Calculated properties

According to MACE-MPA-0 (machine-learned potential), HfO6Pb2Zr (P4/mmm) (remark: without LO-TO splitting) has a top zone-centre optical mode of 740 1/cm.
At the PBEsol level, GeSiO4 (Cmmm) (+1% biaxial strain in the (001) plane) (remark: without LO-TO splitting) shows a top zone-centre optical mode of 859 1/cm.